PdAu (R-3m) was studied in r2SCAN, where its volume equals 16 Å³/atom.
SnCd2SSe2 (P-3m1, trigonal) (same cell size and shape as Pb2SnSSe2) was studied in HSE06, where its calculated smallest direct gap equals 1.046 eV.
Within rVV10, Zr2Sn3Se10 (C2/m) (remark: doubtful: it includes the strain energy of another functional's geometry) is found to have an energy of formation of -0.7 eV/atom.
Cd4GeSiO8 (P2/m, monoclinic) (+2.4% (010) biaxial strain) was studied in HSE06, where its calculated smallest direct gap equals 2.054 eV.
Within r2SCAN, Ni6ZnPb intermetallic (P-6m2, hexagonal) is found to have a density of states within about 0.2 eV of the Fermi level of 0.884 states/eV per atom, a spin polarisation near the Fermi level of -60.39 % and a largest spin moment on one atom of 0.324 μB.
InGaAlAs3 (indium gallium aluminum arsenide) (P3m1, trigonal) was studied in PBEsol, where its bulk modulus equals 64 GPa.
Within HSE06, Ta4RhNi intermetallic (I422, tetragonal) is found to have an energy of formation of -0.3 eV/atom.
Within vdW-DF, Ti3Mo4 (I4/mmm) is found to have a density of states within about 0.2 eV of the Fermi level of 1.079 states/eV per atom.
La2LiO3H (Immm, orthorhombic) (under +4.5% shear between [100] and [010]) was studied in HSE06, where its calculated band gap equals 3.2 eV.
CdMnSn (P4/nmm) was studied in MACE-MPA-0 (machine-learned potential) (remark: not the ground state), where its bulk modulus equals 50 GPa.
sodium ferrate(V) (I4/mmm, tetragonal) was studied in PBEsol+SOC (remark: not the ground state), where its largest spin moment on one atom equals 2.866 μB and its largest orbital moment on one atom, in size equals 0.003 μB.
Within PBEsol, cubic CaSiO3 perovskite (Pm-3m) is found to have a mean electron mass of 0.39 m_e.
Within r²SCAN+rVV10, MnN2Se2 (P-3m1, trigonal) (+1.5% (0001) biaxial strain) is found to have a largest spin moment on one atom of 3.374 μB, an energy relative to the unstrained cell of 1.512 meV/atom and a mean in-plane stress, positive in tension of 1.058 GPa.
Ru2Mn intermetallic (P-3m1, trigonal) was studied in RPA@PBEsol (remark: not the ground state; doubtful: it includes the strain energy of another functional's geometry), where its energy of formation equals 0.2 eV/atom.
Within HSE06, VSe (P63/mmc) (+1% biaxial strain in the (0001) plane) (remark: not the ground state; doubtful) is found to have a calculated band gap of 1.2 eV.
Ni3Sn-type InNi3 (at p = 12 GPa) was studied in r2SCAN, where its net moment equals 0.2 μB/atom.